First-principles data

crystal  symmetry  case  theory  remark  result
GaGe₃PS₆  R3m  -  HSEsol  -  calculated direct band gap 1.99 eV; calculated density 3.13 g/cm3; E_hull (compound itself excluded from the hull) 57 meV/atom
NiAl₈Ge  P4/mmm  -  a learned potential, harmonic, on a structure that the potential relaxed and DFT didn't  -  MLIP-predicted lowest ω_opt(Γ) (< 0 if imaginary) 30 cm^-1; MLIP highest zone-center phonon frequency without the non-analytical correction 334 cm^-1; phonon ω_min over cell-doubling q (ML potential, < 0 if imaginary) 19 cm^-1; largest imaginary phonon frequency from a machine-learning potential (given as negative, 0 if none) 0 cm^-1; upper limit of the phonon spectrum predicted by an ML potential 342 cm^-1; average phonon frequency from a machine-learning interatomic potential 197 cm^-1
Bi2O2ICl  Pmma  -  r2SCAN+rVV10  -  ΔEf -1.29 eV atom⁻¹
TiTa₆MnFe₈Sb₈  F4̄3m  double counting: fixed, bands: r2scan, kelvin: 600  r2SCAN+DMFT at 600 K with a fixed double counting, paramagnetic, with an assumed rate for phonons  with mostly assumed scattering  DMFT resistivity at 600 K 553 uOhm cm; DMFT thermopower in the paramagnetic state at 600 K 114 μV/K
CaV₂O₆  C2/m  -  DD-r2SCANH  -  calculated E_gap 5.41 eV
Tl₂O  P3̄m1  -  HSE06+D3  with a line 91% as strong at 298 cm⁻¹  HSE06 frequency of the most intense IR mode 137 cm^-1
LiCo₂Ga₃  P3̄m1  -  r²SCAN  -  bulk modulus K 122 GPa
Hg₃Zn₄Se₇  P6₃  temperature: 900, bands: hse06, carriers: electrons, doping: 19  strained cells' stresses (r2SCAN)  -  longitudinal elastic modulus (AMSET input) 86 GPa
Sr₂CaAlO₄F  Fmmm  -  r²SCAN  -  ΔEf -3.38 eV atom⁻¹
PtZn₄  Im3̄m  -  r²SCAN  -  calculated density 8.09 g/cm3; E_hull (compound itself excluded from the hull) 69 meV/atom
Al₃S₄  Fd3̄m  spin-orbit: if heavy  anisotropic Eliashberg theory in r2SCAN  -  anisotropic Migdal–Eliashberg critical temperature Tc (r²SCAN, SOC-corrected where applicable) 0.5 K
KZnInAs₂  Pnma  -  HSE06+D3  -  net spin moment 0.00 μ_B/atom
LiLuSiO4  Pnma  -  r2SCANh, of the electrons alone, at long wavelengths  -  birefringence Δn 0.037; index of refraction (n) 1.717
GdFeNi4  Cmmm  -  r²SCAN  -  ΔEf -0.27 eV atom⁻¹
Pd₈AuGe₂  C2/m  -  r²SCAN  -  ΔEf -0.32 eV atom⁻¹
(101̄3)-oriented theta-Ni₂Si surface  P6₃/mmc  non-spin-polarized  r²SCAN  -  surface energy 1.99 J m⁻²